Computed values

Formula; Space group; System; Method; Calculated largest gap near E_F [eV]; Calculated occupied-unoccupied gap [eV]
brownmillerite C2A; -; -; SCAN; 4.268; 4.268
Al5P3As2; Cm; Si substituting for P (site 2 of 3), 1 in 15; HSE06 hybrid DFT; 1.611; 0.000